{"formula": "Si3N4/GaN structure with polar interfaces", "case": "N dangling bond (backed by two Si and one Ga) (charge 0; spin moment 1 μB; 1.2 Å into the amorphous Si3N4 from the interface at the Ga face (0001) of GaN; nearest its centre are N at 0.0 Å, Si at 1.7 Å and Si at 1.8 Å) in a stack", "xc": "PBEsol on HSE06 geometries", "remark": "atoms' shifts narrowly missed their lab check; one small model of the interface; the carrier is trapped on other atoms nearby", "change in initial-state N 1s binding energy caused by the defect at one atom 0.0 Å from its centre [eV]": -1.14, "change in initial-state Si 2p binding energy caused by the defect at one atom 1.7 Å from its centre [eV]": -0.23, "change in initial-state Si 2p binding energy caused by the defect at one atom 1.8 Å from its centre [eV]": -0.40, "change in initial-state Ga 2p binding energy caused by the defect at one atom 2.0 Å from its centre [eV]": -0.28, "change in initial-state N 1s binding energy caused by the defect at one atom 2.6 Å from its centre [eV]": 0.78, "defect-induced chemical shift of the nitrogen 1s binding energy (initial state, one atom, lower-valued of 2 environments at 2.8 Å from the defect centre) [eV]": -0.12}
{"formula": "gas-phase dissociation Hf(NHtBu)(OMe)3⁺ → Hf(OMe)3⁺ + NHtBu", "xc": "ωB97M-V//ωB97X-D3(BJ)", "remark": "not checked against measurements", "energy change on dissociation at 0 K [eV]": 2.79}
{"formula": "antipolar orthorhombic (Pbca) Hf0.5Zr0.5O2 with Sc on 3.12% of the cation sites and H on 1.56% of the anion sites", "case": "stress-free, one quasi-random Zr16Hf15ScO63H cell", "xc": "HSE06 on r2SCAN+rVV10 geometries", "remark": "not checked against measurements", "calculated E_gap (counting any defect levels) [eV]": 5.56}
{"formula": "non-crystalline In-Ga oxide of metal composition In:Ga = 2:1", "case": "O atom (bonded to 3 In; 3.24 Å from the defect) at an O vacancy (charge +2; the missing O was bonded to 4 In; nearest metals In at 1.8 Å, In at 2.3 Å, In at 2.5 Å, In at 2.8 Å and Ga at 3.5 Å)", "xc": "LAK on r2SCAN geometries", "remark": "such values missed their lab check; a learned potential made the glass; includes a lasting rearrangement of the glass", "¹⁷O NMR quadrupolar coupling parameter C_Q [MHz]": 5.03}
{"formula": "bulk BP (F-43m) in which 1.56% of the boron sites are occupied by silicon (impurity density 6.7×10²⁰ cm⁻³)", "case": "periodic array of neutral dopants, at the undoped r2SCAN lattice, no spin-orbit coupling", "xc": "HSE06 on r2SCAN geometries", "remark": "not checked against measurements", "root-mean-square matrix element for electron scattering by dopants, multiplied by the cell volume, at wavevector transfer 0.69 Å⁻¹ and 0.04 eV from the band edge [eV Å³]": 17}
{"formula": "elementary step COOH* + * → CO2* + H* on Ni2Al3(10-11) with Al termination", "xc": "rev-vdW-DF2", "remark": "this method missed its lab check", "ETS − EIS, with the adsorbed reactant as initial state [eV]": 0.95}
{"formula": "α-cristobalite SiO2(101) with 4.9 single silanols per nm²", "case": "band of the symmetric C-H stretch of CH3 bonded to N (5 modes per cell) at the reacting site after the step Zr-O-H* + Hf(NMe2)4 → Zr-O-Hf(NMe2)3* + HNMe2 (earlier: ZrCl4 binds at O-H and loses Cl as HCl, then H2O replaces the grafted group's Cl with OH, releasing HCl (three times)), 1.6 nm² cell", "xc": "r2SCAN+rVV10", "remark": "not checked against measurements; the product may have lower forms", "infrared band strength per cell for out-of-plane polarisation [km/mol]": 190}
{"formula": "non-crystalline HfOF2", "case": "reaction Hf* + pyridine(g) → Hf(py)* (py = pyridine) at a top Hf atom (originally bonded to 6 F), 1.39 nm² cell", "xc": "HSE06-D3(BJ)//r2SCAN+rVV10", "remark": "not checked against measurements; a state may be metastable; one site of one small amorphous model", "reaction energy ΔE for taking up the ligand [eV]": -1.35}
{"formula": "anatase TiO2 with 3 Sb for Ti and 1 Li for Ti in 16 formula units", "case": "lowest arrangement found, stress-free, space group C2, the ideal anatase cell's axes a ≤ b", "xc": "r2SCAN+rVV10", "remark": "not checked against measurements", "lattice parameter a [Å]": 3.808, "unit-cell dimension b [Å]": 3.808, "cell length c [Å]": 9.637, "V/f.u. [Å^3]": 34.94}
{"formula": "an adlayer of OH on Al-terminated D023-ZrAl3(110)", "case": "1.47 nm² cell", "xc": "RPBE//rev-vdW-DF2", "remark": "not checked against measurements", "mean energy of formation per adsorbate from H2O(g) and H2(g) at 0.7 per nm² [eV]": -1.32, "mean energy of formation per adsorbate from H2O(g) and H2(g) at 2.0 per nm² [eV]": -1.32}
{"formula": "bare Pd(111)", "case": "ordered monolayer of the phosphonic acid C18H39O3P (R-PO(OH)2 → RPO3H* + ½ H2, R = octadecyl), 3.81 molecules per nm², 1 per cell", "xc": "BEEF-vdW on rev-vdW-DF2 geometries", "remark": "this kind of calculation missed its lab check; r2SCAN+rVV10's magnetism here may be an artefact; such changes were mostly too negative", "ΔWF upon coating [eV]": -0.98}
{"formula": "single Ni adatom on bare W-terminated WC(0001)", "xc": "r2SCAN+rVV10", "remark": "this method missed its lab check on barriers", "surface migration energy by the hopping mechanism, easiest direction [eV]": 0.376}
{"formula": "GaSb", "sg": "F-43m", "case": "recoiling Ga atom, bonded to 4 Sb, 144-atom cell at 0 K, kicked along [-1 1 0.2], 43° from pointing at a bonded neighbour, on a line that passes 0.6 Å from the Ga atom 4.3 Å ahead, one trajectory after a recoil of 7.57 eV", "xc": "r2SCAN molecular dynamics", "ΔE_pot at 57.77 fs (relative to the pristine crystal) [eV]": 3.12, "ΔE_pot at 86.39 fs (relative to the pristine crystal) [eV]": 4.43, "ΔE_pot at 132.92 fs (relative to the pristine crystal) [eV]": 5.78, "ΔE_pot at 192.92 fs (relative to the pristine crystal) [eV]": 6.48, "ΔE_pot at 290.42 fs (relative to the pristine crystal) [eV]": 6.30, "ΔE_pot at 440.42 fs (relative to the pristine crystal) [eV]": 5.03}
{"formula": "amorphous In2O3 (a-In2O3)", "case": "O atom (bonded to 4 In; 3.35 Å from the defect) at an O vacancy (charge +2; the missing O was bonded to 4 In; nearest metals In at 2.4 Å, In at 2.4 Å, In at 2.4 Å, In at 2.5 Å and In at 3.1 Å)", "xc": "r2SCAN", "remark": "not checked against measurements; a learned potential made the glass; without the cell's charged background, about 0.2 eV higher per unit of positive charge; with the core hole its sign may differ", "initial-state O 1s core-level binding energy shift relative to the O average in the defect-free film [eV]": 0.06, "initial-state oxygen 1s core-electron binding energy minus that of the same atom without the defect [eV]": 0.12}
{"formula": "bond scission of adsorbed CH2CHCH(CH2)O that gives CH2CCH(CH2)O* and H* on rhodium (100)", "xc": "r2SCAN+rVV10//rev-vdW-DF2", "remark": "the same calculation in rev-vdW-DF2 missed its lab check", "ETS − EIS, with the adsorbed reactant as initial state [eV]": 0.73}
{"formula": "substitutional Sc on the Si site 3.1 Å below the Ni-terminated δ-Ni2Si(100) surface", "case": "axes b < a < c", "xc": "rev-vdW-DF2", "remark": "this method missed its lab check on pure metals; run without spin, though it may be magnetic; metastable, as a structure with a displaced host atom lies lower", "E_segr from a like site at 3.5 Å depth to this site (negative if exothermic) [eV]": -0.01}
{"formula": "stack of two α-In2Se3-type In2S3 quintuple layers in the AbBcA BaCcB configuration with their tetrahedrally coordinated sides at the outer surfaces", "case": "under a vertical pressure of 8 GPa, sites lettered from the bottom, anions in capitals", "xc": "rev-vdW-DF2 with spin-orbit coupling", "remark": "not checked against measurements; a layer's own planes slip at some shifts, so it may keep its form only by symmetry", "valence band maximum with respect to the top-side vacuum level, at 0.41 of the Γ→K distance [eV]": -5.025, "proportion of the valence-band-edge state localised in layer 1 from the bottom [%]": 49, "proportion of the valence-band-edge state localised in layer 2 from the bottom [%]": 51, "conduction band edge at Γ with respect to the vacuum level above the slab [eV]": -4.644, "contribution of layer 1 from the bottom to the conduction band minimum [%]": 51, "contribution of layer 2 from the bottom to the conduction band minimum [%]": 49}
{"formula": "gas-phase addition of HBr to OsO4 to form OsO3(OH)Br", "xc": "ωB97X-D3(BJ)", "H···Br separation in the product after cleavage of this bond [Å]": 2.32, "Mayer's bond order for the ruptured hydrogen-bromine bond in the reaction product": 0.05, "r(Os–Br) for the bond formed in the product [Å]": 2.57, "MBO of the newly formed Os–Br bond in the product": 0.78, "r(H–O) for the bond formed in the product [Å]": 0.97, "MBO of the newly formed H–O bond in the product": 0.94}
{"formula": "wurtzite aluminum nitride", "case": "(Ge_{Al} + Ge_{Al}) complex, charge 0, atom: N with 1 Ge at 1.81 Å and 3 Al at 1.85 to 2.00 Å, 1.8 Å from the defect", "xc": "r2SCAN ΔSCF", "remark": "such values missed their lab check", "ΔBE(N 1s) vs. defect-free bulk [eV]": -0.74, "initial-state N 1s binding-energy shift with respect to the pristine crystal [eV]": -0.49, "final-state contribution to the N 1s core-level shift relative to the perfect crystal [eV]": -0.25}
{"formula": "cubic cobalt disilicide", "sg": "#225", "case": "Rh randomly substituted for Co, 2.9 per 100 lattice sites, or 9% of the Co sites", "xc": "r2SCAN on PBEsol geometries", "approximate Co share of the projected DOS at the Fermi level [%]": 72, "approximate Si share of the projected DOS at the Fermi level [%]": 22, "approximate Rh share of the projected DOS at the Fermi level [%]": 6}
{"formula": "baddeleyite-type hafnium oxide", "case": "(Sr_{Hf} + V_{O}) complex, charge -1, spin 1/2, on the O site with 3 Hf at a mean 2.08 Å, about C1 symmetry, nucleus: Hf with 6 O at 2.05 to 2.18 Å, with the most spin", "xc": "HSE06", "local spin population from Voronoi analysis [electrons]": 0.282, "s-orbital spin population in the atom's PAW sphere [electrons]": 0.006, "l = 1 component of the spin population in the atom's PAW sphere [electrons]": 0.009, "d contribution to the site's PAW-sphere spin magnetisation [electrons]": 0.109}
{"formula": "β-Ga2O3", "sg": "C2/m", "case": "Al on Ga's site next to Be on Ga's site, charge 0, spin 1/2, on the Ga site with 4 O at a mean 1.84 Å and the Ga site with 6 O at a mean 2.00 Å, about C1 symmetry, nucleus: O with 1 Be at 2.01 Å and 2 Ga at 2.08 Å, with the most spin", "xc": "HSE06", "smallest-magnitude principal value of the ¹⁷O hyperfine tensor [MHz]": 81.8, "¹⁷O A-tensor eigenvalue of intermediate magnitude [MHz]": 82.8, "principal component of A(¹⁷O) with the largest absolute value [MHz]": -318, "core spin-polarisation contribution to A_iso(¹⁷O) [MHz]": 115}
{"formula": "hexagonal pentatitanium trisilicide", "sg": "#193", "case": "Mn5Si3-type structure, in shear on (01-10) along [2-1-10], other stresses relaxed", "xc": "PBEsol", "τ_true at shear strain γ = 1.4% [GPa]": 1.24, "τ_true at shear strain γ = 3.5% [GPa]": 3.13, "τ_true at shear strain γ = 7% [GPa]": 6.33, "τ_true at shear strain γ = 10.5% [GPa]": 9.56, "τ_true at shear strain γ = 14% [GPa]": 12.8, "τ_true at shear strain γ = 17.5% [GPa]": 15.7}
{"formula": "near-interface H_i at the GaAs(001)/pseudomorphic Al0.25Ga0.75As interface", "case": "5.7 Å into the GaAs from interface 1, bonded to 1 As + 1 Ga at charge +1, bonded to 1 Ga at charge -1", "xc": "HSE06", "remark": "one site in one model; its depth differs with its charge; this method missed its lab check", "ε(+1/-1) − E_VBM, GaAs [eV]": 0.80, "E_CBM(GaAs) − ε(+1/-1) [eV]": 0.45, "ε(+1/-1) − E_VBM, Al0.25Ga0.75As [eV]": 0.94, "E_CBM(Al0.25Ga0.75As) − ε(+1/-1) [eV]": 0.63}
{"formula": "orthorhombic-phase Hf0.5Zr0.5O2 with TiN(111) top and bottom electrodes and 5.6 O atoms added per nm²", "case": "Ti atom (bonded to 3 N at 1.99 to 2.08 Å, 2 O at 2.17 to 2.27 Å and 1 Cl at 2.45 Å; bonded to the added Cl; in the electrode's outer plane that the polarization points towards) at interstitial Cl (1.5 Å into the orthorhombic Hf0.5Zr0.5O2 from the electrode's outer plane that the polarization points towards) in a stack", "xc": "r2SCAN ΔSCF", "remark": "atoms' shifts narrowly missed their lab check; one small model of the interface; the oxide has a head-to-head domain wall; includes a wider rearrangement of the stack; atoms move off their sites", "Ti 2p CLS vs. the same atom with the defect absent [eV]": -0.33}
{"formula": "β-Si3N4(10-10) slab capped with 4.5 NH2/nm² and 4.5 NH/nm²", "case": "etch step (*N)SiF3 + H2O(g) → *NH + SiF3(OH)(g) (H2O breaking the last Si-N back bond; once the site has reacted with 2 HF; the site also has a dative bond to *NH2), 1.32 nm² cell", "xc": "r2SCAN+rVV10", "pre-reaction highest occupied energy level of the slab with respect to vacuum [eV]": -4.98, "lowest unoccupied level of the slab relative to the vacuum level before reaction [eV]": -0.89, "Δμ⊥ per cell (initial surface → TS, outward positive) [e Å]": -0.01}
{"formula": "an O vacancy near the interface of monoclinic ZrO2(001) on amorphous SiO2", "case": "0.6 Å into the amorphous SiO2 from interface 2, at a site bonded to 1 Si + 1 Zr", "xc": "HSE06", "remark": "one site in one model; a metastable level; this method missed its lab check", "defect level (+1/0) measured from the valence band edge of monoclinic ZrO2 [eV]": 3.22, "ε(+1/0) below the conduction band minimum of monoclinic ZrO2 [eV]": 1.99, "thermodynamic transition level ε(+1/0) relative to the valence band maximum of amorphous SiO2 [eV]": 3.84, "EC − Et (+1/0, a-SiO2) [eV]": 3.63}
{"formula": "*Ir(CH2CHCH2)3 + *O → *Ir(CH2CHCH2)2 + *CH2CH(CH2)O on Ir(100)", "xc": "harmonic transition-state theory on optB88-vdW//rev-vdW-DF2", "remark": "the same calculation in rev-vdW-DF2 missed its lab check on barriers; only an estimate, as no saddle converged", "log10 of the forward reaction rate per site in s⁻¹ at unit coverages and 200 °C": 9.2, "log10 of the forward reaction rate per site in s⁻¹ at unit coverages and 300 °C": 9.8, "log10 of the forward reaction rate per site in s⁻¹ at unit coverages and 400 °C": 10.3, "common logarithm of the rate constant of the back reaction in s⁻¹ per site, at 300 °C and unit coverages": -22.1}
{"formula": "non-crystalline In–Ga–Zn oxide with [In]:[Ga]:[Zn] = 10:1:1", "case": "O atom (of a hydroxyl; neighbours Zn at 1.99 Å (which has 5 O), In at 2.25 Å (6 O), In at 2.33 Å (5 O); H at 0.988 Å; 0.99 Å from the defect) at interstitial H (charge +1; as a hydroxyl; nearest metals Zn at 2.5 Å, In at 2.8 Å, In at 2.9 Å, In at 2.9 Å and In at 3.0 Å)", "xc": "r2SCAN", "remark": "such values missed their lab check; a learned potential made the glass", "¹⁷O NMR quadrupolar coupling parameter C_Q [MHz]": -5.94, "ηQ": 0.10}
{"formula": "α-alumina", "case": "(Y_{Al} + Y_{Al}) complex, charge +2, spin 1, about C1 symmetry, nucleus: Al with 6 O at 1.83 to 1.98 Å, 1.87 Å from the atom with the most spin", "xc": "HSE06", "remark": "the isotropic part lacks core polarization", "²⁷Al principal hyperfine constant Aii (smallest in magnitude) [MHz]": -8.70, "²⁷Al principal hyperfine constant Aii (middle in magnitude) [MHz]": -9.88, "largest-magnitude principal component of A(²⁷Al) [MHz]": -10.1}
{"formula": "substitutional H on an O site in amorphous gallium tin oxide (Ga/Sn = 1/1)", "case": "mean over sites, Fermi level at the conduction band minimum, against ½O2 and ½H2", "xc": "DD-PBE0", "remark": "a learned potential made the glass; not checked against measurements; some of its traps are shallow in r2SCAN, and may ionise in a larger cell; at some sites another trap is over 1 eV lower", "defect formation energy E^f[X^q] for q = -1 [eV]": 3.97}
{"formula": "Si(100)-(2×1), with one F on each dimer atom", "case": "C atom (in C6H18N3Ti; bonded to 3 H and N; one of 6 alike) of reacted Ti(NMe2)4 (split into C6H18FN3Ti (with F from the slab, with no bond to the surface) and C2H6N (on Si)), coverage 0.85 per nm²", "xc": "r2SCAN ΔSCF on r2SCAN+rVV10 geometries", "remark": "not checked against measurements; other products may be lower", "ΔBE(C 1s) referenced to C with 3 H neighbors and one N neighbor in gaseous Ti(NMe2)4, 8-atom average [eV]": 0.62, "initial-state part of the C 1s shift (relative to C bonded to 3 H and N in gaseous Ti(NMe2)4, a mean over 8 such atoms) [eV]": 1.52, "final-state (screening) part of the C 1s shift (relative to C bonded to 3 H and N in gaseous Ti(NMe2)4, a mean over 8 such atoms) [eV]": -0.90}